DFT results

Within PBEsol ΔSCF on r2SCAN+rVV10 geometries, a Cl atom (in Cl2Si; bonded to Si; one of 2 alike) of reacted SiCl2 (inserted into a surface Si-O bond) on amorphous SiO2 surface with OH at an areal density of 4.1 nm⁻² (adsorbed at a surface density of 0.69 × 10¹⁴ per cm²) (remark: not checked against measurements; one small patch, and a learned potential made the glass; the surface is metastable, as it has a lower form; other products may be lower) is found to have a Cl 2p3/2 XPS chemical shift referenced to the Cl atom bonded to Si in the free SiCl2 molecule of -0.68 eV.